First-principles data

VCrGeC (space group P-3m1, trigonal) by DFT (r2SCAN) -> formation energy -0.30 eV per atom
Zr2NiN (space group Cmcm) by DFT (r2SCAN) -> nearest neighbours (Zr–N) 2.21 Å, nearest neighbours (Ni–Ni) 2.40 Å
La2IrPt3As4 (space group P-4m2) by DFT (r2SCAN) -> electrons per atom (filled shells, La 5d) 2.2, band centre from the Fermi level (filled shells, La 5d) -3.11 eV, electrons per atom (filled shells, La 4f) 0.2, band centre from the Fermi level (filled shells, La 4f) -2.08 eV, electrons per atom (filled shells, Ir 5d) 8.0, band centre from the Fermi level (filled shells, Ir 5d) -2.75 eV
Ga3Bi (space group P63/mmc) by DFT (r2SCAN) -> formation energy 0.20 eV per atom
SrIrTeO6 (space group P-31c, trigonal) by DFT (r2SCAN) -> formation energy -1.60 eV per atom
SrAcCrO4 (space group I4mm, tetragonal) by r2SCAN+U -> mean electron effective mass 0.59 electron masses
Y2Rh3Si5 (space group Ibam, orthorhombic) by DFT (r2SCAN) -> formation energy -1.02 eV per atom
ZrRuSn (space group P-62m) by DFT (r2SCAN) -> elastic constant (C11) 244 GPa, elastic constant (C12) 176 GPa, elastic constant (C13) 103 GPa, elastic constant (C33) 233 GPa, elastic constant (C44) 85.4 GPa